Within LAK on r2SCAN geometries, hexagonal GaN (P63mc) with Sn substituting for 2.78% of the Ga atoms (1.2×10²¹ cm⁻³) (neutral dopants in a periodic supercell, undoped r2SCAN lattice parameters, without SOC) (remark: not checked against measurements) is found to have a band velocity relative to the undoped band's (corrected for the array's band folding, at the Fermi surface) of 0.93, a spectral weight kept by the unfolded band (at the Fermi surface) of 79 %, a share of the band on Sn (at the Fermi surface) of 9.0 % and a share of the band on the replaced atom before doping (at the Fermi surface) of 1.0 %.
Within r2SCAN+rVV10, the reaction Si-O + NH3 → Si-NH2 + H-O of one molecule with one Si-O bond in Al2SiO5 in non-crystalline form (for one 1.61 Å Si–O bond chosen for a low-energy transition state, attacked Si bonded to 4 O, leaving O bonded to 1 Si and 1 Al with a bond angle of 122°) (remark: a learned potential made the glass; other bonds change too) is found to have a zero-point correction to the energy of the molecule beside the bond before it reacts (relative to the free gas and the empty glass) of 0.16 eV.
The H interstitial (H_i) in cubic Y2O3 (charge +1, C1 symmetry, atom: the defect's H, with 1 O and 3 Y as neighbours) was studied in r²SCAN, where its distance H···O (to the nearest acceptor that the O-H faces) equals 1.9 Å, its distance O···O (to the nearest acceptor that the O-H faces) equals 2.76 Å and its angle O-H···O (to the nearest acceptor that the O-H faces) equals 143 degrees.
Si on Ga's site with added H near the interface of amorphous Al2O3 on amorphous InGaZnO4 (2.1 Å into the amorphous InGaZnO4 from interface 1) was studied in r²SCAN (remark: one site in one model; this method missed its lab check), where its O-H bond length (charge state +2) equals 0.987 Å, its harmonic O-H stretch wavenumber (charge state +2) equals 3289 cm-1, its anharmonic O-H stretch wavenumber (charge state +2) equals 2973 cm-1, its harmonic O-D stretch wavenumber (charge state +2) equals 2395 cm-1 and its anharmonic O-D stretch wavenumber (charge state +2) equals 2229 cm-1.
Within r²SCAN, glassy Pd80Si20 (nspin = 1) (remark: not checked against measurements; a learned potential made the glass; rough, from one cell) is found to have a bulk modulus of 170 GPa.
The reaction O-H* + Mo(C6H6)2 → O-Mo(C6H6)(C6H6·H)* on a-SiO2 with a surface OH coverage of 4.1 per nm² (1.45 nm² periodic slab, gas held at 10 Pa) was studied in transition-state theory on HSE06-D3(BJ)//r2SCAN+rVV10 (remark: r2SCAN+rVV10 missed its lab check on sticking probabilities; a lower path may exist; a structure isn't fully relaxed; one patch of a glass that a learned potential made; the product can fall back, so it assumes a further step that takes 1 s; the slab has a lower form), where its log10 of the net rate per site in s⁻¹, ignoring competing reactions (150 °C) equals -4.4, its log10 of the net rate per site in s⁻¹, ignoring competing reactions (250 °C) equals -6.2, its log10 of the net rate per site in s⁻¹, ignoring competing reactions (350 °C) equals -7.5 and its log10 of the net rate per site in s⁻¹, ignoring competing reactions (450 °C) equals -8.4.
the sublimation Ir2(C3H3N2)2(CO)4(s) → Ir2(C3H3N2)2(CO)4(g) (C3H3N2 has SMILES c1cn[n-]c1) (molecular crystal, space group Pnma, 4 formula units per primitive cell, hypothetical packing copied from the Rh analogue) was studied in r2SCAN+rVV10//rev-vdW-DF2 (remark: the same calculation in rev-vdW-DF2 missed its lab check on differences between like compounds), where its static sublimation energy (no vibrations) equals 129.8 kJ/mol and its sublimation enthalpy at 298 K (estimated as the static energy minus 2RT) equals 124.9 kJ/mol.
the isolated neutral La–Pt diatomic system (lowest electronic state found, relative to the separated-atom limit) was studied in scalar-relativistic r2SCAN (remark: not checked against measurements), where its interaction energy (0.4 Å apart) equals 9163.9 eV, its interaction energy (0.45 Å apart) equals 6399.3 eV, its interaction energy (0.5 Å apart) equals 4618.5 eV, its interaction energy (0.6 Å apart) equals 2548.2 eV, its interaction energy (0.7 Å apart) equals 1458.0 eV and its interaction energy (0.8 Å apart) equals 873.4 eV.
Within RPBE//rev-vdW-DF2, CHC* dissociation to C2* + H* at the (211) surface of iridium is found to have an activation barrier from the adsorbed reactant of 1.14 eV.
wurtzite AlN with Sc on 50% of the cation sites ((0001) film at -1% biaxial strain, one quasi-random Al24Sc24N48 cell, uniform polarization reversal through the layered hexagonal structure) was studied in r²SCAN (remark: not checked against measurements), where its switching barrier equals 151.7 meV per formula unit and its energy of the reversed state relative to the start, with the dopants left in place equals 2.6 meV per formula unit.
tetragonal (P42/nmc) Hf0.5Zr0.5O2 doped with 6.25 at.% Ge (cation basis) (film constrained in plane to the (111) net of the polar phase, biaxially strained by -3%, own lowest-energy orientation, alloy modeled by one Hf15Zr15Ge2O64 SQS) was studied in LDA (remark: the same calculation in r2SCAN+rVV10 missed its lab check; the tetragonal cell is distorted, and is tetragonal only on average), where its mean static permittivity (at fixed strain) equals 31.9, its static permittivity normal to the film (at fixed strain, with its fourfold axis at about 55° to the film's normal) equals 37.3, its lowest principal static permittivity (at fixed strain) equals 18.5, its middle principal static permittivity (at fixed strain) equals 32.3 and its highest principal static permittivity (at fixed strain) equals 44.8.
Within LDA on r2SCAN geometries, shear displacement of 1/2[1-10] across the (111) slip plane in indium phosphide (InP) (space group F-43m) (on the shuffle plane, hole density n_h = 2×10²⁰ /cm³ (free carriers)) (remark: not checked against measurements) is found to have a unstable stacking fault energy (relaxed only along the normal) of 931 mJ/m².
Within rev-vdW-DF2, *SiBrN(CH3)2 → *N(CH3)2 + *SiBr on the Si-terminated (10-12) facet of NbSi2 (remark: this method missed its lab check) is found to have an activation barrier from the adsorbed reactant of 0.41 eV.
Within r²SCAN, an In atom (neighbours O at 2.10, 2.12, 2.15, 2.30 and 2.44 Å; nearest metal Ga at 3.16 Å; 4.57 Å from the defect) at an O vacancy (charge +1; the missing O was bonded to 1 In, 1 Ga and 1 Zn; nearest metals Ga at 1.7 Å, In at 1.9 Å, Zn at 2.0 Å, Ga at 3.2 Å and Zn at 3.5 Å) in amorphous indium gallium zinc oxide with an atomic ratio of In:Ga:Zn = 2:1:1 (remark: a learned potential made the glass; this form is never the stable one in HSE06) is found to have a net s spin on the atom (in its PAW sphere) of 0.005 electrons, a net p spin on the atom (in its PAW sphere) of 0.005 electrons and a net d spin on the atom (in its PAW sphere) of 0.002 electrons.
Within optB88-vdW//rev-vdW-DF2, the reaction SiClI2* → SiClI* + I* on Si/Ti-terminated C54-TiSi2(131) (axes a < b < c) (remark: not checked against measurements) is found to have a reaction energy (each species adsorbed separately) of -1.11 eV.
Within rev-vdW-DF2//r2SCAN+rVV10, the reaction [C5H7O2]* + HfCl4 → Cl* + [C5H7O2]HfCl3* at a full inhibitor layer of acetylacetone (enol) (bound by Hacac + OH* → C5H7O2* + H2O; 2.8 per nm²) on Cu2O(100) with bridging OH at an areal density of 5.6/nm², standing in for copper's native oxide (simulation cell cross-section 1.43 nm²) (remark: not checked against measurements; from a constrained structure, not a true saddle) is found to have a transition-state energy (relative to the separated reactants) of 0.18 eV and an activation barrier (from the adsorbed state) of 0.47 eV.
Within r²SCAN, an In atom (neighbours O at 2.02, 2.09, 2.10, 2.19 and 2.29 Å; nearest metal In at 3.22 Å; 2.44 Å from the defect) at an O vacancy (charge +2; the missing O was bonded to 1 In and 2 Ga; nearest metals Ga at 2.1 Å, In at 2.4 Å, Ga at 2.6 Å, In at 3.3 Å and In at 3.3 Å) in indium gallium oxide (amorphous, 2 In per 1 Ga) (remark: such values missed their lab check, which had only other elements; a learned potential made the glass) is found to have a quadrupole coupling C_Q of ¹¹⁵In of -310 MHz and a field-gradient asymmetry η of 0.51.
O2* → 2 O* on Ru(10-15) was studied in r2SCAN+rVV10//rev-vdW-DF2 (remark: not checked against measurements), where its reaction energy (each species adsorbed separately) equals -3.83 eV.
Within harmonic transition-state theory on rev-vdW-DF2, Al(CH3)2Br* dissociation to Al(CH3)2* + Br* at the (110) surface of tungsten (remark: this method missed its lab check on barriers; no saddle was found on the path; a reactant or product has no intact minimum) is found to have a log10 of the backward rate constant in s⁻¹ (300 °C, per site at unit coverages) of 11.3.
Within r2SCAN with HSE06 band edges, In replacing Li (InLi) in ferroelectric LiNbO3 (space group R3c) (optimal growth conditions for doping, In at 0 eV and Li at -2.17 eV on a chemical-potential scale where the pure elements are 0) (remark: not checked against measurements) is found to have a formation energy with Fermi level at valence band top (charge +2) of -6.84 eV and a formation energy with Fermi level in mid gap of -1.81 eV.
the reaction Mo((CH3)3CN)2Cl2* → Mo((CH3)3CN)Cl2* + (CH3)3CN* on Mo(110) was studied in harmonic transition-state theory on rev-vdW-DF2 (remark: this method missed its lab check on barriers; a bond is so stretched that an adsorbate may be little more than its pieces; the barrier may be far too high, as the path may not begin at the reactant's lowest pose; it probably has a faster way to split; further bonds break past the saddle), where its log10 of the backward rate constant in s⁻¹ (300 °C, per site at unit coverages) equals 3.1.
Within HISS, an O monovacancy with additional H and F near the interface of amorphous InGaZnO4 capped with amorphous SiO2 (model 2) (a-InGaZnO4 side of interface 1, d = 2.3 Å) (remark: one site in one model; the defect moves or rebonds away from this site; an unsure charge correction; a lower structure may be missing; not checked against measurements) is found to have a passivation reaction energy (negative if exothermic) exchanging atoms with H2 molecules and F2 molecules (Fermi level at mid-gap of amorphous InGaZnO4) of -3.27 eV and a passivation reaction energy (negative if exothermic) from HF (Fermi level at mid-gap of amorphous InGaZnO4) of -0.23 eV.
Within ωB97M-V//ωB97X-D3(BJ), gaseous SbFCl (name: chlorofluoroantimony) is found to have a change in the cation's energy on relaxing from the neutral's geometry of -0.12 eV.
Within B2GP-PLYP-D3(BJ)//ωB97X-D3(BJ), gaseous SnHBr (name: bromohydridotin) (remark: not checked against measurements) is found to have a vertical ionization energy of 9.10 eV, an adiabatic ionization energy of 8.92 eV, a vertical electron affinity of 1.28 eV, an adiabatic electron affinity of 1.44 eV and an anion vertical detachment energy of 1.51 eV.
Within r2SCAN-D4//ωB97X-D3(BJ), electron-impact ion-pair formation from gas-phase TeCl3 giving TeCl2⁺ and Cl⁻ (remark: not checked against measurements) is found to have a thermochemical threshold energy at 0 K of 6.99 eV.
the gas-phase ion-pair formation e⁻ + GaMe → Ga⁺ + CH3⁻ + e⁻ was studied in CCSD(T)//ωB97X-D3(BJ) (remark: not checked against measurements), where its thermochemical threshold energy at 0 K equals 8.59 eV.
Within LAK on r2SCAN geometries, Si (Fd-3m) doped with 0.781 at.% substitutional Ga (3.9×10²⁰ cm⁻³) (neutral dopants in a periodic supercell, undoped r2SCAN lattice parameters, without SOC) (remark: the same calculation in HSE06 missed its lab check) is found to have an optical effective mass (undoped host with as many holes in rigid bands) of 0.360 m_e and a unscreened plasma energy (undoped host with as many holes in rigid bands) of 1.22 eV.
Within detailed balance with unit sticking on optB88-vdW//rev-vdW-DF2, Ti(CH3)2Cp2 adsorbed on Si-terminated TiSi(210) (axes b < c < a) (remark: the same calculation in rev-vdW-DF2 missed its lab check on binding energies) is found to have a log10 of the desorption rate constant in s⁻¹ (200 °C) of 5.7, a log10 of the desorption rate constant in s⁻¹ (300 °C) of 7.8 and a log10 of the desorption rate constant in s⁻¹ (400 °C) of 9.2.
An N atom (bonded to 2 C and Ta; N-C 1.44 Å, N-Ta 2.06 Å) of intact adsorbed Ta(NMe2)5 on bare TiN (100) substrate (coverage 0.86 × 10¹⁴ cm⁻²) was studied in RPBE ΔSCF on r2SCAN+rVV10 geometries (remark: not checked against measurements; the hole is probably overscreened in this small cell; a charge-transfer final state, so the main line may lie higher), where its core-level N 1s binding-energy shift (relative to N bonded to 2 C and Ta in gaseous Ta(NMe2)5, 1.45, 1.45 and 1.98 Å from its heavy neighbours, after adding the adsorbate-free surface's work function) equals -2.27 eV.
Within LAK on r2SCAN geometries, a Zn atom (with a share of the trapped electrons; neighbours O at 1.97, 2.04 and 2.12 Å; nearest metal Ga at 2.42 Å; 1.68 Å from the defect) at an O vacancy (charge 0; the missing O was bonded to 1 In, 1 Ga and 1 Zn; nearest metals Zn at 1.7 Å, Ga at 1.7 Å, In at 2.5 Å, Ga at 2.6 Å and In at 2.9 Å) in am-InGaZnO4 (remark: such values missed their lab check; a learned potential made the glass; includes a lasting rearrangement of the glass) is found to have a quadrupole coupling C_Q of ⁶⁷Zn of 17.9 MHz and a field-gradient asymmetry η of 0.31.
Within RPBE//rev-vdW-DF2, the conversion of MoNI* and H* to MoN* and HI* on the mixed Mo–N termination of β-Mo2N(001) (remark: only an estimate, as no saddle converged) is found to have an activation barrier from the separately adsorbed reactants of 2.75 eV.
Al-doped polar orthorhombic Hf0.5Zr0.5O2 (Pca2₁) with Al on 6.25% of cation sites and charge-compensating vacancies on 1.56% of O sites ((111)-oriented film at +1% biaxial strain, single Hf15Zr15Al2O63 special quasirandom structure) was studied in PBEsol (remark: not checked against measurements), where its mean static permittivity (at fixed strain) equals 26.7, its static permittivity normal to the film (at fixed strain) equals 27.8, its mean optical permittivity equals 5.20, its static permittivity along the long axis a (at fixed strain) equals 21.7, its static permittivity along b (at fixed strain) equals 28.2 and its static permittivity along the polar axis c (at fixed strain) equals 30.2.